{"formula": "LuScNAs", "sg": "P2/m", "case": "1/1 SL", "xc": "vdW-DF-cx", "calculated band gap [eV]": 0.00}
{"formula": "CuRuAl2", "sg": "P4/mmm", "case": "2/2 SL", "xc": "MN15-L", "density of states within about 0.4 eV of the Fermi level [states/eV per atom]": 0.326}
{"formula": "InCrFBrCl", "sg": "Pmmm", "case": "1/1 SL", "xc": "r²SCAN", "density of states within about 0.4 eV of the Fermi level [states/eV per atom]": 0.148, "spin polarisation near the Fermi level [%]": 99.85, "largest spin moment on one atom [μB]": 3.765}
{"formula": "LiCuGeSe3", "sg": "P1", "case": "1/1 SL", "xc": "r²SCAN", "mean electron mass [electron masses]": 0.10}
{"formula": "ZrTiTaVN2", "sg": "Pmm2", "case": "1/1 SL", "xc": "r²SCAN", "volume [Å³ per atom]": 12.8}
{"formula": "Rb2AgAuC4", "sg": "Pmmm", "case": "1/1 SL", "xc": "PBEsol", "calculated band gap [eV]": 2.02}
{"formula": "Pt5Ru", "sg": "Cmmm", "xc": "SevenNet-0 (machine-learned potential)", "volume [Å³ per atom]": 15.5}
{"formula": "In2Al2N3P", "sg": "R3m", "xc": "WC", "density of states within about 0.4 eV of the Fermi level [states/eV per atom]": 0.166}
{"formula": "SnS2", "sg": "Fd-3m", "xc": "PBEsol", "volume [Å³ per atom]": 23.2}
{"formula": "RbKH2S2O6", "sg": "P1", "case": "1/1 SL", "xc": "LDA", "mean electron mass [electron masses]": 1.38}
{"formula": "TaRu2In", "sg": "Fm-3m", "xc": "v2-sregTM", "density of states within about 0.4 eV of the Fermi level [states/eV per atom]": 0.263}
{"formula": "CrFePt6", "sg": "Pmma", "case": "2/2 SL", "xc": "PBEsol", "volume [Å³ per atom]": 14.4}